DFT results

According to optB86b-vdW on r²SCAN geometries, Sc dissolved in rhodium silicide (RhSi) [Pnma] (Δμi ≤ 0 and vacancy E_f ≥ 0 as the only bounds on the rich limits, no limits from other compounds) (remark: the same calculation in r2SCAN missed its lab check; this route is in doubt) has an equilibrium activation energy for diffusion by the Rh vacancy mechanism, relative to its most stable site (Rh-rich limit) of 7.10 eV and an equilibrium Ea for Rh-vacancy-assisted diffusion from the ground-state site, Si-rich of 3.68 eV. At the optB86b-vdW on r²SCAN geometries level, dissolved Zn in RhAl [Pm-3m] (rich limits set by the pure elements or spontaneous vacancies, ignoring other compounds) (remark: the same calculation in r2SCAN missed its lab check; this route is in doubt) shows an equilibrium activation energy for diffusion by the Rh vacancy mechanism, relative to its most stable site (Rh-rich limit) of 8.71 eV and an equilibrium Ea for Rh-vacancy-assisted diffusion from the ground-state site, Al-rich of 3.51 eV.